Simulation summary

Compound & Case & Method & Remark & Result \\
\hline
cation-codoped polar orthorhombic HfO2 containing Ca (3.12% of cation sites) and Nb (6.25% of cation sites) & fully relaxed, single Hf29Nb2CaO64 SQS & DFT-r2SCAN & - & orientationally averaged static dielectric constant, clamped cell 22.8; ε_11^S (static, a = long axis) 20.2; κ along b (static, fixed strain) 25.2; ε_33^S (static, polar axis c) 23.1 \\
rutile TiO2 supercell (8 formula units) containing 1 oxygen vacancy and 2 Ga substituting for Ti & monodomain (110) epilayer, -2% biaxial strain, most stable arrangement identified, sp. gr. Cm, ideal rutile crystal axes a ≤ b, constant-strain conditions at 0 K & DFT-PBEsol & the same calculation in r2SCAN+rVV10 missed its lab check; for one orientation of the dopants; the cell is polar, so this may be a frozen ferroelectric's response; undoped rutile TiO2 comes out much too soft & average static dielectric constant 70.5; out-of-plane static κ 132; static ε_r (E ∥ a) 87.0; static ε_r along b 87.0; static permittivity ε_c 37.4 \\
orthorhombic (oIII, Pca2_1) Hf0.75Zr0.25O2 with 6.25% of its oxygen sites left vacant without charge compensation & fully relaxed, single Hf24Zr8O60 SQS & r²SCAN+rVV10 & not checked against measurements & orientationally averaged static dielectric constant, clamped cell 22.9; ε_∞ (mean) 5.79; ε_11^S (static, a = long axis) 20.1; κ along b (static, fixed strain) 24.6; ε_33^S (static, polar axis c) 24.0 \\
ZrO2:(Gd,F) in the polar Pca2₁ phase, 12.5% cation-site Gd and 6.25% anion-site F & fully relaxed, single Zr28Gd4O60F4 SQS & DFT-HSE06 & - & orientationally averaged static dielectric constant, clamped cell 24.3; ε_11^S (static, a = long axis) 20.9; κ along b (static, fixed strain) 25.5; ε_33^S (static, polar axis c) 26.6 \\
polar orthorhombic (Pca21) Hf0.75Zr0.25O2 with Ba on 3.12% of the cation sites and compensating vacancies on 1.56% of the O sites & fully relaxed, single Hf23Zr8BaO63 SQS & DFT-r2SCAN & - & orientationally averaged static dielectric constant, clamped cell 23.0; ε_11^S (static, a = long axis) 20.5; κ along b (static, fixed strain) 24.2; ε_33^S (static, polar axis c) 24.2 \\
tetragonal (P42/nmc) phase of Hf0.5Zr0.5O2 doped with Zn on 3.12% of cation sites, with 1.56% of the O sites vacant for charge compensation & polar-phase (111) in-plane lattice, ε_∥ = 0%, this phase in its lowest-energy epitaxial orientation, single quasirandom Zr16Hf15ZnO63 supercell & DFT (LDA) & the same calculation in r2SCAN+rVV10 missed its lab check & orientationally averaged static dielectric constant, clamped cell 45.7; static κ normal to the film at fixed strain, fourfold axis about 55° off the film normal 48.4; lowest eigenvalue of the clamped static dielectric tensor 20.2; ε_2^S (static, ε_1^S ≤ ε_2^S ≤ ε_3^S, principal values) 52.7; greatest principal value of the static relative permittivity tensor at zero strain change 64.4 \\
P21/c-phase Hf0.5Zr0.5O2 doped with scandium (6.25% of cations), with oxygen vacancies on 1.56% of oxygen sites for charge compensation and on another 1.56% without compensation & fully relaxed, single Hf15Zr15Sc2O62 SQS & DFT-HSE06 & not checked against measurements & orientationally averaged static dielectric constant, clamped cell 17.9; ε_∞ (mean) 4.49; lowest eigenvalue of the clamped static dielectric tensor 15.5; ε_2^S (static, ε_1^S ≤ ε_2^S ≤ ε_3^S, principal values) 18.4; greatest principal value of the static relative permittivity tensor at zero strain change 19.8 \\
cerium-doped tetragonal-phase Hf0.5Zr0.5O2 (P42/nmc), doping level 6.25% of cation sites & polar-phase (001) in-plane lattice, ε_∥ = -2%, this phase in its lowest-energy epitaxial orientation, single quasirandom Hf15Zr15Ce2O64 supercell & DFT (LDA) & the same calculation in r2SCAN+rVV10 missed its lab check & orientationally averaged static dielectric constant, clamped cell 36.2; out-of-plane static dielectric constant (constant strain, c axis in plane) 42.8; lowest eigenvalue of the clamped static dielectric tensor 21.8; ε_2^S (static, ε_1^S ≤ ε_2^S ≤ ε_3^S, principal values) 42.7; greatest principal value of the static relative permittivity tensor at zero strain change 44.1 \\